DFT results

[r2SCAN] K3AsO3Se (P21/m, No. 11): n-type DOS effective mass = 0.47 mₑ, conduction band effective density of states Nc at 300 K = 8.2e+18 cm^-3, energy difference between the first and second conduction bands = 0.75 eV, hole eff. mass = 10 mₑ, mh* (DOS) = 9.8 mₑ, effective valence band density of states (300 K) = 7.6e+20 cm^-3
[r2SCAN] CePd3As2 (C2/m, No. 12): maximum ρλ over the transport axes = 48.2 ×10⁻¹⁶ Ω m²
[r2SCAN] Y2Ru2In3 (C2/m, No. 12): DOS(EF) = 0.56 per eV per atom
[r2SCAN] Y2NiRhAl4 (Amm2): CIE L* = 77, redness (a*) = 1, CIE b* = 0.00, chroma in the CIE L*a*b* colour space = 1
[r2SCAN+rVV10] RbGeTaS5 (P-1, No. 2): C24 = -6.7 GPa, C25 = 0.6 GPa, C26 = -1.9 GPa, C34 = -17.7 GPa, C35 = 1.4 GPa, C36 = -1.5 GPa
[r2SCAN] RbPt(PO4)2 (P-3, No. 147): minimum P–O interatomic distance = 1.49 Å, minimum Pt–O interatomic distance = 1.97 Å, minimum Rb–O interatomic distance = 2.99 Å
[r2SCAN] V4CrRu5 (P4/mmm, No. 123): number of 3d electrons per vanadium atom in filled states = 3.8, V 3d-band center vs. EF (occupied states) = -2.88 eV, number of 3d electrons per chromium atom in filled states = 4.9, Cr 3d-band center vs. EF (occupied states) = -1.86 eV, number of 4d electrons per ruthenium atom in filled states = 7.3, Ru 4d-band center vs. EF (occupied states) = -3.44 eV
[r2SCAN+U shifted to the HSE06 gap] NaCo2As3O10 (P-1): refractive index in the long-wavelength limit = 1.80, ε∞ = 3.24, refractive index at 589 nm = 1.83, double refraction at long wavelengths = 0.034, birefringence at 589 nm = 0.036, Abbe number Vd = 36